With r²SCAN+rVV10, we obtain for CaIn4Bi2 [P21/c] a plasma energy ħω_p of 3.42 eV, a root-mean-square Fermi velocity of 6.32 ×10⁵ m/s, an interconnect figure of merit ρλ of 28.5 ×10⁻¹⁶ Ω m², a minimum unscreened plasma frequency of 2.74 eV, a plasma frequency along the direction where it is highest of 4.08 eV and a ρλ product along the best axis of 21.5 ×10⁻¹⁶ Ω m².
Calculations on Sr3AgN [Pm-3m] with r²SCAN+rVV10 yield a ΔE_f of -0.5 eV per atom.
Calculations on FrCuAm2S4 [Cmcm] with r²SCAN+rVV10 yield an average volume of francium atoms by Bader partitioning of 36.4 Å^3, an average volume of copper atoms by Bader partitioning of 13.2 Å^3, an average volume of americium atoms by Bader partitioning of 20.7 Å^3 and an average volume of sulfur atoms by Bader partitioning of 27.8 Å^3.
Calculations on Cu12Au3Ga [P4/mmm] with DFT (r2SCAN) yield a plasma energy ħω_p of 7.63 eV, a root-mean-square Fermi velocity of 9.96 ×10⁵ m/s, an interconnect figure of merit ρλ of 8.69 ×10⁻¹⁶ Ω m², a minimum unscreened plasma frequency of 7.57 eV, a plasma frequency along the direction where it is highest of 7.66 eV and a ρλ product along the best axis of 8.48 ×10⁻¹⁶ Ω m².
With DFT (r2SCAN), we obtain for CrNiPdPt [I-4m2] a D(E_F) with spin-orbit interaction of 0.90 per eV per atom.
Calculations on ZrCrB [P4/nmm] with DFT (r2SCAN) yield a reflectivity at 450 nm of 53 %, a reflectivity at 550 nm of 58 %, a reflectivity at 633 nm of 62 % and a reflectivity at 650 nm of 62 %.
Calculations on Ti2Zn5Sn [Pbam] with DFT (r2SCAN) yield an optical dielectric constant (real part, 633 nm) of 5.6 and an imaginary permittivity ε″ at 633 nm of 20.
Calculations on Sr2Au5Si3 [Ibam] with DFT (r2SCAN) yield an optical dielectric constant (real part, 633 nm) of -7.8 and an imaginary permittivity ε″ at 633 nm of 16.